When an O atom (bonded to 1 H at 0.98 Å and 1 Si at 1.66 Å with an angle of 115°; bonded to the added H; 0.4 Å into the amorphous InGaZnO4 from the interface) at an O vacancy with added 2 H (charge +4; 0.2 Å into the amorphous SiO2 from the interface) in a stack of amorphous InGaZnO4 capped with amorphous SiO2 (model no. 2) is calculated with PBEsol ΔSCF on HSE06 geometries (remark: atoms' shifts narrowly missed their lab check; one small model of the interface; atoms move off their sites; the passivant doesn't stay bonded at the defect), the O 1s BE shift vs. the same atom without the defect is 2.88 eV, the contribution of initial-state effects to the oxygen 1s XPS shift compared with the same atom without the defect is 2.27 eV and the ΔE_B^final(O 1s), screening term only, vs. the same atom without the defect is 0.61 eV. When an O atom (bonded to 1 Si at 1.62 Å and 1 Hf at 1.97 Å with an angle of 105°; 3.2 Å from the defect's centre; 0.4 Å into the amorphous SiO2 from the interface) at an O vacancy with 2 Al in place of 2 Hf beside it (charge -2; 1.3 Å into the monoclinic HfO2 from the interface) in a stack of monoclinic HfO2(001) on amorphous SiO2 is calculated with r²SCAN ΔSCF on HSE06 geometries (remark: atoms' shifts narrowly missed their lab check; one small model of the interface; includes a wider rearrangement of the stack; includes this model's interface dipole), the O 1s binding energy shift with respect to the average peak position within the monoclinic HfO2 without the defect is -1.16 eV.